DFT results

Formula	Symmetry	System	expt.	Theory	Remark	Result
zinc-blende GeC	F-43m	-	-	hybrid DFT (HSE06)	-	calculated maximum gap around the Fermi energy 2.412 eV; calculated electronic gap between occupied and empty levels 2.412 eV
ZrSn2SiO8	Cm	-	-	RPBE	-	calculated band gap 3.04 eV
Al₆TeSe₃S₂	-	two-dimensional crystal	-	DFT (LDA)	-	calculated band gap 1.94 eV
2H-AlP	-	Si_P, 1 in every 18 substituted	undoped AlP (F-43m): band gap 2.45 eV (300 K, indirect)	DFT (PBE)	-	calculated maximum gap around the Fermi energy 1.667 eV; calculated electronic gap between occupied and empty levels 0.000 eV
Mg2FeClBr5	P3m1	-	-	PBE+rVV10L	-	density of electronic states g(E) within roughly 0.4 eV on either side of the Fermi level 0.289 states/eV per atom; spin polarization near EF -99.84 %; highest spin moment of any atom 3.494 μB
Heusler-type Mn₃Si(110) slab	-	t_film = 6.0 Å	-	revPBE	doubtful	density of electronic states g(E) within roughly 0.2 eV on either side of the Fermi level 1.140 states/eV per atom; spin polarization near EF 18.79 %; highest spin moment of any atom 2.497 μB
Hf₁₂AsS₂₀Se₃	R3	-	-	r²SCAN+D3(BJ)	-	lattice parameter a 12.66 Å; c lattice constant 17.66 Å
CrGeTe₂	-	film with its surfaces parallel to the (101̄0) planes, ~11 Å thick, indexed on the ordered crystal's axes, outermost Te replaced by S	-	DFT (PBEsol)	-	net spin moment 1.00 Bohr magnetons per atom
Sn₃Ge₂Pb(010) slab	Imm2	t_film = 6.7 Å	-	DFT (PBEsol)	-	electron work function 4.51 eV
FeNi(010) slab	Cmmm	t_film = 16.1 Å	-	DFT (PBE)	-	⟨dNN⟩ 2.492 Å; separation of the film's two opposite outermost atomic planes 14.26 Å; minimum interatomic distance 2.464 Å
FeOCl-type ZrNI	-	two-dimensional crystal, 2 ML	-	r²SCAN+D3(BJ)	-	valence band maximum below the vacuum level 6.14 eV
Cd₂CaC₃N₆(010) slab	C2/m	t_film = 10.7 Å	-	DFT (r2SCAN)	-	E_vac − E_CBM 2.58 eV